Cd1 O3 Zn2 (Pm), N_{O} center (site 4 of 6), x_N = 8.33%
functional: r²SCAN
total magnetization of the cell: 1 μ_B
maximum site-projected spin moment: 0.589 μ_B

Ta2O5 (Pmmn), Y substituting for Ta, 12.5% Y
functional: TASK
remark: doubtful
total magnetization of the cell: 0.156 μ_B
maximum site-projected spin moment: 0.666 μ_B

K2 Na2 S1 Se1 (P4mm), neutral H_{i} center, calculated in a cell of 24 atoms
functional: GGA-PBEsol
total magnetization of the cell: 1 μ_B
maximum site-projected spin moment: 0.280 μ_B

Hf1 Se4 Sn1 (P-3m1), Ga_{Sn} center, substituted fraction x = 1/6
functional: SCAN
remark: doubtful: the moment doesn't fit the electron count, so bands are partly filled on this k-mesh
total magnetization of the cell: 0.891 μ_B
maximum site-projected spin moment: 0.111 μ_B

TiCoNiGa (F-43m), W substituting for Ti, 1 in 8
functional: r²SCAN
remark: doubtful: two programs disagree under PBEsol
total magnetization of the cell: 16.88 μ_B

Co1 Ir2 Mn1 (P4/mmm), neutral v_{Co} center, calculated in a cell of 32 atoms
functional: HSE06
total magnetization of the cell: 42.99 μ_B
maximum site-projected spin moment: 3.928 μ_B

kesterite CZTS, Rh_{Sn} center, substituted fraction x = 1/4
functional: PBEsol+SOC
remark: doubtful
total magnetization of the cell: 0.970 μ_B
maximum site-projected spin moment: 0.448 μ_B

Se2 Te2 Ti1 Zr1, Sc_{Zr} center in a sheet, substituted fraction x = 1/12
functional: HSEsol
remark: doubtful
total magnetization of the cell: 0.995 μ_B

karrooite (magnesium dititanate) (Cmcm), Si_{O} center (next to 2 Mg and 2 Ti), substituted fraction x = 1/30
functional: optB88-vdW
total magnetization of the cell: 2 μ_B
maximum site-projected spin moment: 1.084 μ_B

Ba4 Bi1 O1 P1 (I4mm), neutral v_{P} center, calculated in a cell of 35 atoms
functional: DD-RSH-CAM
total magnetization of the cell: 1 μ_B
maximum site-projected spin moment: 0.014 μ_B

Ca2 I6 Mn1, Br_{I} center in a sheet, substituted fraction x = 1/24
functional: vdW-DF-C09
total magnetization of the cell: 20 μ_B
maximum site-projected spin moment: 4.612 μ_B

Fe1 Ni2 O6 Ta1 (R3), S_{O} center (site 1 of 2), substituted fraction x = 1/24
functional: r2SCAN+rVV10
total magnetization of the cell: 20 μ_B
maximum site-projected spin moment: 3.954 μ_B

Al1 As3 Ga3 N1 (Pm), neutral v_{Ga} center (site 2 of 3), calculated in a cell of 32 atoms
functional: r2SCANh
remark: doubtful: the moment doesn't fit the electron count, so bands are partly filled on this k-mesh
total magnetization of the cell: 0.750 μ_B
maximum site-projected spin moment: 0.174 μ_B

tavorite-type VPO4F, Fe_{V} center, substituted fraction x = 1/4
functional: r²SCAN
total magnetization of the cell: 7 μ_B
maximum site-projected spin moment: 4.195 μ_B

zinc orthovanadate (Cmce), Ca_{V} center, substituted fraction x = 1/4
functional: PBEsol+U
remark: doubtful: the moment doesn't fit the electron count, so bands are partly filled on this k-mesh
total magnetization of the cell: 2.5 μ_B
maximum site-projected spin moment: 0.772 μ_B

hafnium trisulfide (P2_1/m), Au_{S} center (site 1 of 3), substituted fraction x = 1/24
functional: GGA-PBEsol
remark: doubtful
total magnetization of the cell: 0.333 μ_B
maximum site-projected spin moment: 0.154 μ_B

As4 Ga5 In1 P2 (Pmm2), neutral v_{As} center (site 4 of 4), calculated in a cell of 24 atoms
functional: GGA-PBEsol
remark: doubtful
total magnetization of the cell: 0.119 μ_B
maximum site-projected spin moment: 0.009 μ_B

Ge1 K3 Se3 (C2/m), Ga_{Ge} center, substituted fraction x = 1/4
functional: r²SCAN
remark: doubtful
total magnetization of the cell: 0.500 μ_B
maximum site-projected spin moment: 0.064 μ_B

CsRbAgSb (P21/m), neutral Cs vacancy, 32-atom cell
functional: r²SCAN
total magnetization of the cell: 1 μ_B
maximum site-projected spin moment: 0.079 μ_B

ferrous sulfate (Pnma), neutral Li_{i} center, calculated in a cell of 48 atoms
functional: r2SCAN+rVV10
total magnetization of the cell: 31 μ_B
maximum site-projected spin moment: 3.444 μ_B

F6 Na1 Pt1 Rb1 (P312), neutral v_{F} center, calculated in a cell of 27 atoms
functional: GGA-PBEsol
total magnetization of the cell: 1 μ_B
maximum site-projected spin moment: 0.405 μ_B

F3 Ge1 K1 (P2_1/m), neutral K_{i} center, calculated in a cell of 30 atoms
functional: GGA-PBEsol
total magnetization of the cell: 1 μ_B
maximum site-projected spin moment: 0.032 μ_B

Al3 In1 N7 Sc3 (Cm), neutral v_{Al} center (site 3 of 3), calculated in a cell of 42 atoms
functional: Hartree-Fock
total magnetization of the cell: 3 μ_B
maximum site-projected spin moment: 0.780 μ_B

Cd2 P2 Ra1 (I4/mmm), neutral v_{P} center, calculated in a cell of 25 atoms
functional: HSE06
remark: doubtful
total magnetization of the cell: 0.254 μ_B
maximum site-projected spin moment: 0.009 μ_B

chalcopyrite-type CuPN2, Ru_{Cu} center, x_Ru = 25%
functional: GGA-PBEsol
remark: doubtful: the moment doesn't fit the electron count, so bands are partly filled on this k-mesh
total magnetization of the cell: 0.618 μ_B
maximum site-projected spin moment: 0.313 μ_B

Br6 Hf1 V1 (P-31m), neutral Li_{i} center, calculated in a cell of 24 atoms
functional: r2SCAN+D3(BJ)
total magnetization of the cell: 8 μ_B
maximum site-projected spin moment: 2.477 μ_B

Ge1 N2 Sr1 (P2_1/c), neutral Li_{i} center, calculated in a cell of 32 atoms
functional: GGA-PBEsol
total magnetization of the cell: 1 μ_B
maximum site-projected spin moment: 0.186 μ_B

S4 Sn1 Te1 (Pmn2_1), In_{Te} center, substituted fraction x = 1/4
functional: LDA
remark: doubtful
total magnetization of the cell: 0.000 μ_B
maximum site-projected spin moment: 0.000 μ_B

FeSi2 (Cmce), Cl substituting for Fe (site 2 of 2), 1 in 16
functional: r²SCAN
total magnetization of the cell: 1 μ_B
maximum site-projected spin moment: 0.358 μ_B

RbMgCl3 (Pm-3m), Sb substituting for Mg, 1 in 7
functional: HISS
total magnetization of the cell: 1 μ_B

Li2 Na2 O4 Ru1 (C2/m), Mg_{Li} center, substituted fraction x = 1/6
functional: r2SCAN+rVV10
remark: not the ground state
total magnetization of the cell: 5 μ_B
maximum site-projected spin moment: 1.083 μ_B

Br2 Cs2 O1 Rb2 (I4/mmm), neutral v_{Br} center, calculated in a cell of 35 atoms
functional: r2SCAN+D3(BJ)-ATM
total magnetization of the cell: 1 μ_B
maximum site-projected spin moment: 0.013 μ_B